Calculated properties

The (11-20) face of trigonal TaNbSi (P3m1) (5.0 Å film) was studied in DFT-PBE, where its density of states within about 0.2 eV of the Fermi level equals 0.884 states/eV per atom.
A slab model of the (0001) surface of elemental silver (about 12 Å thick) was studied in DFT-PBE (remark: doubtful), where its density of states within about 0.2 eV of the Fermi level equals 0.291 states/eV per atom.
Within DFT-PBE, the (110) surface of Heusler MnRh2Ge (Fm-3m) (8.5 Å film) is found to have a density of states within about 0.2 eV of the Fermi level of 0.585 states/eV per atom, a spin polarisation near the Fermi level of 25.89 % and a largest spin moment on one atom of 3.828 μB.
Within DFT (r2SCAN), the (001) face of cubic MoSi (P213) (4.8 Å film) is found to have a density of states within about 0.2 eV of the Fermi level of 0.614 states/eV per atom.
Within DFT-PBE, the (10-10) surface of ReRu (P-3m1) (7.1 Å film) is found to have a density of states within about 0.2 eV of the Fermi level of 0.972 states/eV per atom.
The (001) face of MnP-type nickel monosilicide (Pnma) (5.6 Å film) was studied in DFT (r2SCAN), where its density of states within about 0.2 eV of the Fermi level equals 0.617 states/eV per atom.
The (100) face of orthorhombic AuCu (Pmmn) (4.2 Å film) was studied in DFT-PBE, where its density of states within about 0.2 eV of the Fermi level equals 0.341 states/eV per atom.
Within DFT-PBEsol, a slab model of the (10-10) surface of molybdenum monophosphide (about 14 Å thick, with As for the outermost P) is found to have a density of states within about 0.2 eV of the Fermi level of 0.528 states/eV per atom.